Within MACE-MPA-0 (machine-learned potential), Rh substituting for Si in Bi4Si3O12 (space group I-43d) (1 in 6) (remark: doubtful) is found to have a substitution energy E_sub of 8.53 eV.
Within AM05, Mn substituting for Ru in B2 TiRu (space group Pm-3m) (1 in 16) (remark: doubtful: it includes the strain energy of another functional's geometry) is found to have a substitution energy E_sub of 0.74 eV.
Cl(Se) (site 1 of 6) in NbMo3Se6Te2 (space group P1, no. 1) (1 out of 12) was studied in r2SCAN+D3(BJ), where its substitution energy E_sub equals 0.45 eV.
Mn(Cu) in Zr2CuP (space group Amm2, no. 38) (1 out of 7) was studied in MACE-MPA-0 (machine-learned potential), where its substitution energy E_sub equals 0.07 eV.
N substituting for O in Nb6O (space group C2/m) (1 in 4) was studied in PBEsol, where its substitution energy E_sub equals 1.24 eV.
Zn(In) in a sheet of InGeS3 (1 out of 8) was studied in PET-OMat-S (machine-learned potential), where its substitution energy E_sub equals 0.59 eV.
Within PBEsol, Br(Se) in Hg3ZnS2Se2 (space group Pmm2, no. 25) (1 out of 8) (remark: doubtful) is found to have a substitution energy E_sub of -0.02 eV.
Within MACE-MPA-0 (machine-learned potential), As substituting for Se in chalcopyrite CuGaSe2 (space group I-42d) (1 in 16) is found to have a substitution energy E_sub of 0.95 eV.
Ti(Ta) (site 2 of 2) in ordered Ta0.8Nb0.2Ir (space group P4/mmm, no. 123) (1 out of 16) was studied in SG4 (remark: doubtful: it includes the strain energy of another functional's geometry), where its substitution energy E_sub equals -0.34 eV.
La substituting for W in W (space group Im-3m) (1 in 32) was studied in r2SCAN, where its substitution energy E_sub equals 4.58 eV.
Within HSE06, Ga substituting for Zn in CaRhZn (space group C2/m) (1 in 12) is found to have a substitution energy E_sub of -0.68 eV.
Pt substituting for Ag in Pd5AgP (space group P4/mmm) (1 in 4) was studied in PBEsol, where its substitution energy E_sub equals -0.05 eV.
Within SevenNet-0+D3(BJ) (machine-learned potential), Ir(Mg) in NaCl-type magnesium selenide (1 out of 16) is found to have a substitution energy E_sub of 3.54 eV.
Within r2SCAN+rVV10, Fe(Zn) in ilmenite zinc metastannate (1 out of 8) (remark: doubtful) is found to have a substitution energy E_sub of 0.80 eV.
Within vdW-DF-C09, Te substituting for S (site 1 of 4) in In3GaS4 (space group P2/m) (1 in 16) (remark: doubtful: it includes the strain energy of another functional's geometry) is found to have a substitution energy E_sub of 1.23 eV.
Within PBEsol, Al(Cd) in CsAgCdTe2 (space group I-4m2, no. 119) (1 out of 5) is found to have a substitution energy E_sub of 0.91 eV.
Within r2SCAN, Pb substituting for Ga in GaAlB2As4 (space group Amm2) (1 in 4) is found to have a substitution energy E_sub of 2.77 eV.
Fe(Ni) in CoNi2Sn4 (space group R-3m, no. 166) (1 out of 8) was studied in PBEsol, where its substitution energy E_sub equals 0.83 eV.
Nb(Mg) in wurtzite magnesium telluride (1 out of 24) was studied in r2SCAN+D3(BJ) (remark: doubtful: it includes the strain energy of another functional's geometry), where its substitution energy E_sub equals 3.80 eV.
Lu(Pu) in plutonium monotelluride (space group Fm-3m, no. 225) (1 out of 16) was studied in r2SCAN, where its substitution energy E_sub equals 1.01 eV.
Within PBEsol, V substituting for Nb in Nb2CSi (space group P63/mmc) (1 in 16) is found to have a substitution energy E_sub of 0.30 eV.
Within PBEsol, Cd substituting for Sn in CaZnSn (space group F-43m) (1 in 8) is found to have a substitution energy E_sub of 1.18 eV.
Cu(Zn) (site 1 of 6) in Mg2Zn6S7Se (space group Cm, no. 8) (1 out of 12) was studied in vdW-DF-C09 (remark: doubtful: it includes the strain energy of another functional's geometry), where its substitution energy E_sub equals 1.82 eV.
Cu(Zn) in RbNaZnS2 (space group C2/c, no. 15) (1 out of 6) was studied in MACE-MPA-0 (machine-learned potential), where its substitution energy E_sub equals 1.37 eV.